formula & case & theory & remark & result \\
\hline
the reaction C2H5* + O* → C2H4* + OH* on Mo(111) & - & harmonic transition-state theory on rev-vdW-DF2 & this method missed its lab check on barriers & 200 °C forward rate constant per site at unit coverages, log10(k/s⁻¹) 3.5; 300 °C forward rate constant per site at unit coverages, log10(k/s⁻¹) 5.1; 400 °C forward rate constant per site at unit coverages, log10(k/s⁻¹) 6.3; log₁₀(k_−1/s⁻¹), reverse step, per site with θ = 1 for each reacting adsorbate, T = 300 °C 7.3 \\
the reaction Al(C2H5)(EtCp)* → Al(C2H5)* + (EtCp)* on Al-terminated RuAl(100) & - & harmonic transition-state theory on rev-vdW-DF2 & this method missed its lab check on barriers & log10 of the forward rate coefficient in s⁻¹ at 200 °C 7.3; log10 of the forward rate coefficient in s⁻¹ at 300 °C 8.5; log10 of the forward rate coefficient in s⁻¹ at 400 °C 9.3; log₁₀(k_−1/s⁻¹), reverse step, per site with θ = 1 for each reacting adsorbate, T = 300 °C 9.6 \\
CH3CH(CH2)CH3* → CH3CH(CH2)CH2* + H* on Al/Ir-terminated IrAl(110) & - & harmonic transition-state theory on r2SCAN+rVV10//rev-vdW-DF2 & the same calculation in rev-vdW-DF2 missed its lab check on barriers & log10 of the forward rate coefficient in s⁻¹ at 200 °C 9.0; log10 of the forward rate coefficient in s⁻¹ at 300 °C 9.5; log10 of the forward rate coefficient in s⁻¹ at 400 °C 10.0; log₁₀(k_−1/s⁻¹), reverse step, per site with θ = 1 for each reacting adsorbate, T = 300 °C 6.0 \\
reaction Co(CH2CHCH2)* → Co* + CH2CHCH2* on Co/Si-terminated CoSi(100) precovered with 8.5 SiCl per nm² & 1.17 nm² surface supercell & harmonic transition-state theory on r2SCAN+rVV10//rev-vdW-DF2 & the same calculation in rev-vdW-DF2 missed its lab check on clean surfaces' barriers; the search may have missed a lower arrangement of the layer; a lower path may have been missed; no saddle, and the path may rise further; the slab's lower magnetic state isn't used & log10 of the forward rate coefficient in s⁻¹ at 200 °C 6.0; log10 of the forward rate coefficient in s⁻¹ at 300 °C 7.3; log10 of the forward rate coefficient in s⁻¹ at 400 °C 8.3 \\